the reaction CH2CH(CH2)O* + O* → CH2CH(CH)O* + OH* on Rh(100) | harmonic transition-state theory on RPBE//rev-vdW-DF2 | common logarithm of the rate constant of the forward reaction in s⁻¹ per site, at 200 °C and unit coverages: 2.2 | common logarithm of the rate constant of the forward reaction in s⁻¹ per site, at 300 °C and unit coverages: 4.0 | common logarithm of the rate constant of the forward reaction in s⁻¹ per site, at 400 °C and unit coverages: 5.2 | 300 °C reverse rate constant per site at unit coverages, log10(k/s⁻¹): 4.5
the reaction Ir(EtCp)(cod)* → Ir(EtCp)* + cod* on Ir(100), cod: 1,5-cyclooctadiene | harmonic transition-state theory on optB88-vdW//rev-vdW-DF2 (remark: the same calculation in rev-vdW-DF2 missed its lab check on barriers; only an estimate, as no saddle converged) | log10 k_fwd (s⁻¹) at 200 °C: -17.0 | log10 k_fwd (s⁻¹) at 300 °C: -11.5 | log10 k_fwd (s⁻¹) at 400 °C: -7.7 | 300 °C reverse rate constant per site at unit coverages, log10(k/s⁻¹): -41.7 | log10 of the reactive sticking coefficient at 300 °C: -13.8
reaction chd* → cyclo[CH2CHCHCHCHCH]* + H* on Ru(0001) precovered with 1.3 PhEt per nm², 1.59 nm² cell, PhEt: ethylbenzene, chd: 1,3-cyclohexadiene | harmonic transition-state theory on RPBE//rev-vdW-DF2 (remark: may be too fast, as any rise to the separated fragments isn't counted) | log10 k_fwd (s⁻¹) at 200 °C: 13.0 | log10 k_fwd (s⁻¹) at 300 °C: 13.1 | log10 k_fwd (s⁻¹) at 400 °C: 13.1
Mo(CO)6* + O* → Mo(CO)5* + CO2* over Mo(321) at an O precoverage of 10.8 per nm², A = 1.67 nm² | harmonic transition-state theory on rev-vdW-DF2 (remark: this method missed its lab check on clean surfaces' barriers; an adsorbed state may be short-lived; the barrier may be too high, as the path starts above the reactants' lowest state; may be too fast, as any rise to the separated fragments isn't counted) | common logarithm of the rate constant of the forward reaction in s⁻¹ per site, at 200 °C and unit coverages: -26.7 | common logarithm of the rate constant of the forward reaction in s⁻¹ per site, at 300 °C and unit coverages: -20.1 | common logarithm of the rate constant of the forward reaction in s⁻¹ per site, at 400 °C and unit coverages: -15.4
Ni(tmeda)Cl2* + AlI3* → Ni(tmeda)Cl* + AlClI3* on NiAl(100) (Al-terminated), tmeda: tetramethylethylenediamine | harmonic transition-state theory on optB88-vdW//rev-vdW-DF2 (remark: the same calculation in rev-vdW-DF2 missed its lab check on barriers; the barrier may be far too high, as the path may not begin at the reactant's lowest pose; only an estimate, as no saddle converged; further bonds break past the saddle) | common logarithm of the rate constant of the forward reaction in s⁻¹ per site, at 200 °C and unit coverages: 9.1 | common logarithm of the rate constant of the forward reaction in s⁻¹ per site, at 300 °C and unit coverages: 9.9 | common logarithm of the rate constant of the forward reaction in s⁻¹ per site, at 400 °C and unit coverages: 10.4
reaction Co(EtCp)* → Co(cyclo[C(CHCH3)CHCHCHCH])* + H* on Co/Si-terminated CoSi2(110) | harmonic transition-state theory on rev-vdW-DF2 (remark: this method missed its lab check on barriers) | log10 k_fwd (s⁻¹) at 200 °C: 7.5 | log10 k_fwd (s⁻¹) at 300 °C: 8.4 | log10 k_fwd (s⁻¹) at 400 °C: 9.0
the reaction Al(C2H5)I* → Al(C2H5)* + I* on Al/Cu-terminated θ-CuAl2(101) | harmonic transition-state theory on RPBE//rev-vdW-DF2 | log10 k_fwd (s⁻¹) at 200 °C: 9.8 | log10 k_fwd (s⁻¹) at 300 °C: 10.2 | log10 k_fwd (s⁻¹) at 400 °C: 10.5 | 300 °C reverse rate constant per site at unit coverages, log10(k/s⁻¹): 8.4
CH3F* → CH3* + F* on the Al-terminated Ni2Al3(10-11) surface | harmonic transition-state theory on rev-vdW-DF2 (remark: this method missed its lab check on barriers; a structure isn't fully relaxed) | log10 k_fwd (s⁻¹) at 200 °C: 10.7 | log10 k_fwd (s⁻¹) at 300 °C: 11.2 | log10 k_fwd (s⁻¹) at 400 °C: 11.5 | 300 °C reverse rate constant per site at unit coverages, log10(k/s⁻¹): -15.4 | log10 of the reactive sticking coefficient at 300 °C: -0.7
reaction Hf(N(CH3)2)3(NH3)(Cp)* → Hf(N(CH3)2)3(Cp)* + NH3* on Hf/N-terminated HfN(100) | harmonic transition-state theory on RPBE//rev-vdW-DF2 | log10 k_fwd (s⁻¹) at 200 °C: 10.3 | log10 k_fwd (s⁻¹) at 300 °C: 10.8 | log10 k_fwd (s⁻¹) at 400 °C: 11.1 | 300 °C reverse rate constant per site at unit coverages, log10(k/s⁻¹): 6.7
the reaction CH3NC* → CH2NC* + H* on Al/Ru-terminated RuAl(110) | harmonic transition-state theory on optB88-vdW//rev-vdW-DF2 (remark: the same calculation in rev-vdW-DF2 missed its lab check on barriers) | log10 k_fwd (s⁻¹) at 200 °C: 3.2 | log10 k_fwd (s⁻¹) at 300 °C: 4.7 | log10 k_fwd (s⁻¹) at 400 °C: 5.8 | 300 °C reverse rate constant per site at unit coverages, log10(k/s⁻¹): 6.4
the reaction ZrBr4* + AlH2* → AlH2Br* + ZrBr3* on Al-terminated D023-ZrAl3(110) | harmonic transition-state theory on RPBE//rev-vdW-DF2 | common logarithm of the rate constant of the forward reaction in s⁻¹ per site, at 200 °C and unit coverages: 7.8 | common logarithm of the rate constant of the forward reaction in s⁻¹ per site, at 300 °C and unit coverages: 8.6 | common logarithm of the rate constant of the forward reaction in s⁻¹ per site, at 400 °C and unit coverages: 9.1 | 300 °C reverse rate constant per site at unit coverages, log10(k/s⁻¹): 9.0
the reaction AlH2(iPr-amd)* → AlH2* + iPr-amd* on Co(0001), iPr-amd: N,N'-diisopropylacetamidinate | harmonic transition-state theory on r2SCAN+rVV10//rev-vdW-DF2 (remark: the same calculation in rev-vdW-DF2 missed its lab check on barriers; its magnetic state may differ from rev-vdW-DF2's; only an estimate, as no saddle converged; a reactant or product has no intact minimum; further bonds break past the saddle) | log10 k_fwd (s⁻¹) at 200 °C: -2.1 | log10 k_fwd (s⁻¹) at 300 °C: 0.3 | log10 k_fwd (s⁻¹) at 400 °C: 2.0 | log10 of the reactive sticking coefficient at 300 °C: 0.0
the reaction CHC* → C2* + H* on Mo/Si-terminated tetragonal MoSi2(110) | harmonic transition-state theory on optB88-vdW//rev-vdW-DF2 (remark: the same calculation in rev-vdW-DF2 missed its lab check on barriers) | log10 k_fwd (s⁻¹) at 200 °C: 3.4 | log10 k_fwd (s⁻¹) at 300 °C: 5.2 | log10 k_fwd (s⁻¹) at 400 °C: 6.5 | 300 °C reverse rate constant per site at unit coverages, log10(k/s⁻¹): 5.6